First-principles data

formula, symmetry, functional, formation energy [eV per atom]
V2RuN, P63/mmc, r²SCAN, -0.8